Simulation summary

At the DFT (r2SCAN) level, Sm2YAu3Sb4 (samarium yttrium gold antimonide) (space group Cc, No. 9) shows a mean atomic volume of 24.8 Å³ per atom.

According to DFT (r2SCAN), La4Si4O13 (space group Pc, No. 7) has a heat of formation of -3.40 eV atom⁻¹.

At the DFT (r2SCAN) level, PtGe (space group Cmc21) shows a magnetic moment of 0.00 μB/atom.

At the DFT (r2SCAN) level, Re2BC (space group P-3m1, No. 164) shows a calculated band-gap energy of 0.00 eV.

According to DFT (r2SCAN), HoRh2P2 (holmium rhodium phosphide) (space group P-3m1, No. 164) has a mean atomic volume of 16.9 Å³ per atom.

According to r2SCAN+D4, Y2CF2 (space group P-3m1, No. 164) has a heat of formation of -2.73 eV atom⁻¹.

At the r2SCAN, against HSE06's band edges level, P on S's site in AgGaAl2S5 (space group P21) shows an EA − EV of 0.78 eV, a deepest defect level measured from the nearest band edge of 0.78 eV, an acceptor PL peak energy of 1.75 eV and a classical capture barrier of 2.48 eV.

At the DFT (r2SCAN) level, the (31-3) surface of LaYO3 (space group Cm) shows a surface energy per unit area of 1.02 J/m^2.

According to r2SCAN+U+rVV10, Cu3O4 (copper oxide) (space group C2/m, No. 12) has a maximum local magnetic moment of 0.38 Bohr magnetons, a magnetic polarization J of 0.16 T and a Fermi-level spin polarization magnitude of 100 %.

At the r2SCAN+U level, Ag8Mn7ThF48 (silver manganese thorium fluoride) (space group P1, No. 1) shows a maximum local magnetic moment of 2.47 Bohr magnetons, a magnetic polarization J of 0.18 T and a magnetic energy difference ΔE = E_other − EFM (lowest-energy other order) of -14 meV per magnetic atom.

At the DFT (r2SCAN) level, the (0 4 1) face of ZrGa2Si (zirconium gallium silicide) (space group Cmcm, No. 63) shows a work function φ of 4.28 eV.

According to DFT (r2SCAN), cesium tellurite (Cs2TeO3) (space group P-3, No. 147) (NM calculation) has a mean atomic volume of 26.6 Å³ per atom.